Calculated properties

- methylated amorphous SiO2 (a model of SiOCH), with 2.8 Si-CH3 and 1.4 OH per nm², carrying the product of O-H* + Ru(cymene)(chd) → O-Ru(cymene)(chd·H)*, reaction Ru(cymene)(chd·H)* + H2 → RuH(cymene)* + chd·H2, 1.45 nm² cell: r²SCAN+rVV10 (remark: not checked against measurements; a higher saddle may lie on the way; a lower path may exist; one patch of a glass that a learned potential made; the slab may have a lower form) E$_{TS}$ − E$_{IS}$, with the adsorbed state as initial state (IS) 0.73 eV, transition-state energy referenced to the reactants at infinite separation 0.65 eV
- OH/H-terminated Si(100)-(2×1) (one of each per dimer, all OH on the same side of the dimer row), reaction Si-H* + aniline → Si-NHPh* + H2, 1.18 nm² periodic slab model: r²SCAN+rVV10 (remark: this method missed its lab check on barriers) E$_{TS}$ − E$_{IS}$, with the adsorbed state as initial state (IS) 1.85 eV, transition-state energy referenced to the reactants at infinite separation 1.09 eV